TaPt2Ni (Pmmn), (100) surface, 4.4 Å film | HSEsol+SOC | electron work function 5.23 eV
(001) PdRu₅Zr₆ surface (Immm, #71), t_film = 20.7 Å | HISS | average DOS within approximately ±0.2 eV of the Fermi level 0.513 states/eV per atom
(10-10) Ga₂GeMn₂ surface (P-3m1, #164), t_film = 3.5 Å | DFT (r2SCAN) | electron work function 4.14 eV
SiZr₂ (I4/mcm, #140), substitutional Ti impurity at the Si site, substitution level 1/8 | r2SCAN-L (remark: doubtful: it includes the strain energy of another functional's geometry) | substitution energy E_sub 3.18 eV
AlGaInP₃ (Pm, #6), substitutional Pb impurity at the Ga site (site 1 of 2), substitution level 1/4 | DFT (r2SCAN) | substitution energy E_sub 2.06 eV
Au₃O₄ (P2₁/c, #14) | hybrid DFT (HSE06) | average DOS within approximately ±0.4 eV of the Fermi level 0.293 states/eV per atom
CuNi₂Sb, (110) surface slab, thickness of about 10 Å, with substitution of the outermost Cu by Au | DFT (r2SCAN) | average DOS within approximately ±0.2 eV of the Fermi level 0.571 states/eV per atom
Al₂B₆Mg (P6/mmm, #191) | DFT (r2SCAN) | volume 8.7 A^3/atom
Ti2Se3 (P21/m), neutral Ti vacancy (site 2 of 2), 30-atom cell, Se-rich | AM05 (remark: doubtful: it includes the strain energy of another functional's geometry) | energy of formation -0.73 eV
Co₂Mn₃Te₆ (R-3, #148) | DFT (PBEsol) | volume 19.8 A^3/atom
Mg2Cd6S3Se5 (Cm), Au substituting for Mg (site 1 of 2), 1 in 4 | DFT (r2SCAN) | lattice parameter a 28.76 Å | lattice parameter b 4.223 Å | lattice parameter c 7.323 Å | mean distance between the dopant and its 4 nearest neighbours 2.584 Å | change in cell volume per atom 0.002 %
BaCs₂S₄Th (P2/m, #10) | hybrid DFT (HSE06) | computed width of the largest electronic gap close to EF 3.030 eV | computed occupied-unoccupied gap 3.030 eV
AgO₄Ru (C2/c, #15), substitutional Co impurity at the Ru site, substitution level 1/4 | PBEsol+DMFT | maximum long-time d-shell magnetic moment in the paramagnetic phase 0.171 μB | maximum instantaneous local moment of a d shell 1.676 μB
F₂O₄Pb₂Se (C2/c, #15) | DFT (LDA) | hole effective mass mh* harmonically averaged over directions 1.121 m_e
CsAcS2 (R-3m), (11-20) surface, 6.6 Å film | HSEsol (remark: doubtful: it includes the strain energy of another functional's geometry) | surface energy γ 0.68 J m⁻²
Nb₂PtTe₆ (C2/m, #12), 2D form, 2-layer stack | rVV10 | electron work function 4.76 eV